DFT results

When Zr2GeSeS4 (P3m1) is calculated with HSE06, the formation energy is -1.4 eV/atom.
When the (312) face of Ti2Ru4SnSi (P4/mmm) is calculated with r²SCAN, the surface energy is 2.7 J/m2.
When K2Zn3Se4 (Ibam) is calculated with HSE06, the volume is 26 Å³/atom.
When Mg2In12Sn10PTe23 (Imm2) is calculated with r²SCAN, the density is 6.34 g/cm³, the energy above competing phases is 83 meV/atom, the cohesive energy is 2.86 eV/atom and the states at Fermi level is 0.33 per eV per atom.
We ran r²SCANh on Hf22TaNbO24N16 (Pm) and found that its magnetic moment is 0.0 μB/atom.
We ran r²SCAN on Zr2In (P63/mmc) and found that its formation energy is -0.3 eV/atom.
We ran r²SCAN on Ba9Sr2Si4O19 (I4mm) and found that its density is 4.78 g/cm³ and its cohesive energy is 5.88 eV/atom.
When the (112) face of MgHfPt5 (P4/mmm) is calculated with r²SCAN, the surface energy is 1.6 J/m2.
When Sc5Hf2Ta3Os10 (I4/mmm) is calculated with PBEsol, the formation energy is -0.5 eV/atom.
We ran r²SCAN on dilute-limit Sn incorporation in Mo26Sn (Im-3m) and found that its heat of solution of the dopant is 0.60 eV, its heat of solution of the dopant at saturation is 0.60 eV, its change of volume by one atom of the dopant is 3.9 Å³ and its binding energy of the dopant with a vacancy is 0.59 eV.
When the (210) face of PtCu2Be9 (P-4m2) is calculated with r²SCAN, the surface energy is 2.4 J/m2.
When MgAl4GeN6 (P21) (start: r²SCAN) is calculated with G0W0@r²SCAN, the least direct gap by G0W0 from r2SCAN is 5.39 eV and the excess of the least direct gap over the band gap by G0W0 from r2SCAN is 0.00 eV.
We ran r²SCAN+rVV10 on a neutral missing Te atom (V_Te) in Ca3Mg2As2Te2 (R-3m) (tellurium chemical potential at its upper limit) and found that its formation energy is 4.5 eV.
We ran HSEsol on Mg13ZnGe14Sb27P (P1) and found that its calculated band gap is 0.7 eV.
When CaIrSi (Pnma) is calculated with r²SCAN, the shear modulus is 59 GPa and the Young's modulus is 153 GPa.
When KBa7Bi2SbTe3 (P21/m) is calculated with HSE06, the calculated band gap is 1.6 eV.
We ran r²SCAN on Ca2CuO3 (Immm) and found that its bulk modulus is 125 GPa.
We ran r²SCAN on Ta4Sb (P4/nmm) and found that its density is 14.01 g/cm³, its energy above competing phases is 89 meV/atom, its cohesive energy is 6.93 eV/atom and its states at Fermi level is 0.67 per eV per atom.
We ran r²SCANh on AuZn16Ge8Si8As31 (P1) and found that its calculated band gap is 0.9 eV.
We ran HSE06 on BSe (R3m) and found that its calculated least direct gap is 3.96 eV and its calculated band gap with spin-orbit coupling is 2.56 eV.
We ran r²SCAN on Fe2W2O9 (Cmmm) and found that its density is 6.36 g/cm³, its energy above competing phases is 97 meV/atom, its cohesive energy is 5.89 eV/atom and its states at Fermi level is 0.13 per eV per atom.
When Na2LiAlH6 (P21/c) is calculated with HSE06, the calculated band gap is 4.0 eV.
When AgTeO3 (P21/c) is calculated with r²SCAN, the volume is 15 Å³/atom.
When NbO2 (P21/c) is calculated with r²SCAN, the formation energy is -2.8 eV/atom. Experimentally, NbO2 (deformed rutile, I41/a) has a formation enthalpy of -2.752 eV/atom (298.15 K, third-law analysis of data at 1673-1823 K, H2 reduction equilibrium).
When Ti7MoN8 (P63/mmc) is calculated with r²SCAN, the volume is 10 Å³/atom.
We ran r²SCAN+rVV10 on SrCaSeS (R3m) and found that its magnetic moment is 0.0 μB/atom.
When LiY9W4O24 (P-1) is calculated with r²SCAN, the shear modulus is 64 GPa and the Young's modulus is 167 GPa.
When ZnGe2I6 (Fdd2) is calculated with HSE06, the calculated band gap is 2.9 eV.
We ran r²SCAN+rVV10 on Cs2MgSe2 (Ibam) and found that its density is 4.06 g/cm³, its energy above competing phases is -33 meV/atom and its cohesive energy is 3.25 eV/atom.
We ran r²SCAN on the (21-31) face of Ca8Ga12O25(O2) (R3m) and found that its surface energy is 1.2 J/m2.
When YB3O6 (P-1) is calculated with r²SCAN+rVV10, the formation energy is -2.9 eV/atom.
We ran r²SCAN on LiCuAl2O4 (P-3m1) and found that its density is 4.38 g/cm³, its energy above competing phases is 2 meV/atom and its cohesive energy is 5.63 eV/atom.